First-principles data

ZrN (zirconium nitride) in Fm-3m, under a constant hydrostatic pressure of 4 GPa, in shear on (110) along [1-10], other stresses relaxed, stress and strain counted from the hydrostatic state
functional: r2SCAN
remark: past the first instability in r2SCAN
min. Zr-N distance at max. stress (neighbors defined at zero strain): 2.15 angstrom
largest separation of initially neighbouring zirconium and nitrogen atoms at the highest stress reached: 2.61 angstrom